Calculated properties

monoclinic Ti-Ta-Nb compound Ti<sub>2</sub>Ta<sub>2</sub>Nb<sub>3</sub> [C2/m] | r2SCAN | Re(ε) at 633 nm -6.9 | optical dielectric constant (imaginary part, 633 nm) 13